Simulation summary

* MgCdSeTe (Pmm2), with the lattice vectors of MgZnSeTe: PBEsol mean distance to the closest neighbouring atom 2.554 Å, ⟨dNN⟩ (Cd site, 4-fold coordination) 2.639 Å